DFT results

- cubic Y₂O₃ (Ia-3), defect pair of Ca incorporated on the Y sublattice and N incorporated on the O sublattice, most stable geometry for each charge state: r²SCAN (remark: not checked against measurements) relaxation volume (charge -1, Fermi level at the valence band top) 6.0 Å³, relaxation volume (charge -1, Fermi level at the conduction band bottom) 1.7 Å³
- GaAs, Tc incorporated on the Ga sublattice, most stable geometry for each charge state: HSE relaxation volume (charge 0) -2.2 Å³, slope of the formation energy with tensile biaxial strain in the (001) plane (charge 0) 12 meV/%, slope of the formation energy with tensile strain under uniaxial stress along [110] (charge 0) 6 meV/%